Computed values

HSE06-D3(BJ)//r2SCAN+rVV10 with a ωB97M-V cluster correction gives the etch step (*CH2)SiF(CH3)2 + HCl(g) → *CH3 + SiClF(CH3)2(g) (HCl breaking the last Si-C back bond) on α-cristobalite SiO2(101) at a single-silanol coverage of 4.9 groups/nm² (1.63 nm² cell) (remark: not checked against measurements) an energy change on adsorption of the intact reactant (negative if bound) of -0.40 eV, an E(separated products) − E(separated reactants) of -0.58 eV, a final-state energy relative to the separated reactants (products still adsorbed) of -1.04 eV and a desorption energy of the gas-phase product of 0.46 eV. r2SCAN+rVV10 predicts that the etch step (*Si)2(*SiI)SiI + H2O(g) → (*Si)2(*SiI)Si(OH) + HI(g) (H2O replacing I) on I-Si(100) surface (2×1, 1 I on each dimer atom) (1.18 nm² cell) (remark: not checked against measurements; includes the strain of a crowded layer) has an energy change on adsorption of the intact reactant (negative if bound) of -0.20 eV, an E(separated products) − E(separated reactants) of -0.08 eV, a final-state energy relative to the separated reactants (products still adsorbed) of -0.40 eV and a desorption energy of the gas-phase product of 0.32 eV.